Computed values

Formula  System  Functional  net atomic charge of Na from Bader analysis, defect charge state +1 [e]
zinc-blende ZnS  Na_{i}  r²SCAN  0.81